[DD-r2SCAN] monoclinic HfO₂ [#14], C_O–Sc_Hf, lowest formation energy configuration for each q (remark: the supercell may bias an open shell's anisotropy; not checked against measurements): min eig(Pij), elastic dipole tensor, q = +2, EF − E_VBM = 0 (positive for expansion) = -8.9 eV, median eigenvalue of Pij for q = +2 and EF = Ev (positive = lattice expansion) = -0.2 eV, highest principal component of the elastic dipole tensor, P_max (charge state +2, Fermi level at the valence band maximum, positive for expansion of the host) = 3.0 eV